B2 CoFe in Pm-3m; AM05; electronic density of states near the Fermi level (within about 0.2 eV): 0.728 states/eV per atom; mean Fermi velocity ⟨v_F⟩: 3.786 10⁵ m/s; spin polarization near the Fermi level: -57.14 %; largest local magnetic moment (spin contribution): 2.769 Bohr magnetons; vs measured: ordered moment 3 μB (CuZn type, for Fe, ordered state)
WNb2Mo3Co7 in No. 160, +1.5% biaxial strain in the (11-20) plane; MACE-MPA-0 (machine-learned potential); E_strained − E_unstrained: 6.640 meV per atom; mean in-plane stress σ_∥ (positive = tensile): 5.269 GPa
InCu7O4 in No. 12; revTPSS (remark: doubtful: it includes the strain energy of another functional's geometry); ΔE_f: -0.25 eV/atom
ordered Ba0.5Sr0.5ZrO3 in No. 121; GGA-PBEsol; ΔE_f: -3.38 eV/atom
ordered Hf0.5Zr0.5Se2 in No. 14; r²SCAN (remark: doubtful: it includes the strain energy of another functional's geometry); ΔE_f: -1.43 eV/atom
ordered Sn0.5Ge0.5O in No. 36; LDA; calculated energy band gap: 1.44 eV
hafnium carbide in No. 225, on the lattice of TiC; GGA-PBE (remark: without LO-TO splitting); ω_max(Γ): 606 cm^-1
NbReS2Se2 in No. 187, +3% biaxial strain in the (0001) plane; r2SCAN+D3(BJ); a-axis lattice constant: 3.451 Å; length of lattice vector c: 12.23 Å; ρ: 6.602 g cm⁻³; mean nearest-neighbour (NN) spacing: 2.514 Å; d_min(S–first shell): 2.433 Å; longest S bond length in the first coordination shell: 2.433 Å